DFT results

| crystal | space group | functional | largest long-lived d-shell local moment in the paramagnetic state [μ_B] | max. d-shell μ_inst [μ_B] |
|---|---|---|---|---|
| MnCo2Al | P4/mmm, No. 123 | PBEsol+DMFT | 3.233 | 3.458 |